First-principles data

r²SCAN run on Ni2CuAl(100) (I-4m2), slab thickness = 7.1 Å finished: near-Fermi-level density of states (DOS, window half-width ≈ 0.2 eV) = 0.717 states/eV per atom
r²SCAN run on MoNiAl10 (R-3), Mn at the Ni position (Mn_Ni), 1-in-4 replacement finished: near-Fermi-level density of states (DOS, window half-width ≈ 0.4 eV) = 0.444 states/eV per atom